[revPBE+D3] wurtzite GaP(10-10) slab in P63mc, No. 186, 6.7 Å thick layer (remark: doubtful: it includes the strain energy of another functional's geometry): surface energy = 0.89 J/m²; vs experiment: GaP (F-43m): surface energy 2.6 J/m² (single crystal, (100) face, indentation bend fracture)